{"compound": "Hf4Fe4Ir2Rh2Al3In", "space_group": "Fmm2", "method": "TPSS", "remark": "doubtful: it includes the strain energy of another functional's geometry", "enthalpy of mixing ΔH_mix from the P-4m2 end members Hf2Fe2IrRhAl2 and Hf2Fe2IrRhIn2 [meV/atom]": 4.680}